Simulation summary

When a (11-20)-oriented surface of Hg2AsI (R3m) (6.8 Å thin film) is calculated with DFT-PBEsol, the computed energy gap is 1.61 eV.
When a 2D form of HfZr2TiSe8 (P2/m) (number of layers: 2) is calculated with r2SCAN+D3(BJ), the computed energy gap is 0.38 eV.
We ran DFT-PBEsol on a (11-20)-oriented surface of InGaNSb (P3m1) (7.7 Å thin film) and found that its computed energy gap is 0.19 eV.
When YCBr (C2/m) is calculated with PBE+D3(BJ), the computed energy gap is 0.00 eV. Experiment gives it a band gap of 0 eV (a metal, no gap).
We ran DFT-HSE06 on SnO2 (P3221) and found that its computed energy gap is 3.35 eV. In the lab, SnO2 (phase not stated) shows a band gap of 3.5 eV (approximate value, undoped n-type).
We ran DFT (LDA) on HfSnO4 (P-4m2) and found that its computed energy gap is 1.64 eV.
When ordered InTe0.5Se0.5 (P63mc) is calculated with DFT-HSE06, the computed energy gap is 0.87 eV.
We ran PBEsol+D3(BJ) on a (010)-oriented surface of InAl2As3 (Imm2) (12.4 Å thin film) and found that its computed energy gap is 0.84 eV.
When a (11-20)-oriented surface of Ge2SiC (P3m1) (7.0 Å thin film) is calculated with DFT-PBEsol, the computed energy gap is 0.24 eV.
We ran DFT (LDA) on the (11-20) surface of Sn2Si3C2Ge3 (R3m) (7.5 Å film) and found that its computed energy gap is 0.00 eV.
When Li2PdO2 (Immm) is calculated with HSE06@PBE, the computed energy gap is 3.16 eV.
When a 2D form of ordered SnS0.5Se0.5 (Pmc21) (number of layers: 4) is calculated with DFT-r2SCAN, the computed energy gap is 0.83 eV.
When the (010) surface of SiSn (Cm) (8.4 Å film, hydrogen-capped) is calculated with DFT-r2SCAN, the computed energy gap is 1.20 eV.
We ran DFT (LDA) on a 2D form of TiOBr (Pmmn) (1L) and found that its computed energy gap is 0.00 eV. As measured, bulk TiOBr (Pmmn) has a band gap of 1.65 eV (bulk).
We ran PBE0@PBE on a sheet of HfZrSe4 (C2/m) (2 layers) and found that its computed energy gap is 1.75 eV.
We ran DFT-r2SCAN on VFe3N (P4/mmm) (remark: doubtful) and found that its computed energy gap is 0.00 eV.